Calculated properties

Al(C2H5)F2 adsorbed on the Al/Rh-terminated RhAl(110) surface was studied in RPBE//rev-vdW-DF2 (remark: the same calculation in rev-vdW-DF2 missed its lab check on binding energies), where its harmonic free energy of adsorption at 10 Pa (200 °C) equals 0.31 eV, its harmonic free energy of adsorption at 10 Pa (300 °C) equals 0.59 eV and its harmonic free energy of adsorption at 10 Pa (400 °C) equals 0.87 eV. SiH3I on Si-terminated tetragonal WSi2(112) was studied in optB88-vdW//rev-vdW-DF2 (remark: the same calculation in rev-vdW-DF2 missed its lab check on binding energies), where its harmonic free energy of adsorption at 10 Pa (200 °C) equals 0.61 eV, its harmonic free energy of adsorption at 10 Pa (300 °C) equals 0.84 eV and its harmonic free energy of adsorption at 10 Pa (400 °C) equals 1.06 eV. CHCCHCCCHCHO adsorbed on Ru(10-11) was studied in r2SCAN+rVV10//rev-vdW-DF2 (remark: the same calculation in rev-vdW-DF2 missed its lab check on binding energies), where its harmonic free energy of adsorption at 10 Pa (200 °C) equals -6.81 eV, its harmonic free energy of adsorption at 10 Pa (300 °C) equals -6.45 eV and its harmonic free energy of adsorption at 10 Pa (400 °C) equals -6.09 eV. Within optB88-vdW//rev-vdW-DF2, AlH2Cl* on Al-terminated RuAl(100) (remark: the same calculation in rev-vdW-DF2 missed its lab check on binding energies) is found to have a harmonic free energy of adsorption at 10 Pa (200 °C) of -1.07 eV, a harmonic free energy of adsorption at 10 Pa (300 °C) of -0.80 eV and a harmonic free energy of adsorption at 10 Pa (400 °C) of -0.54 eV.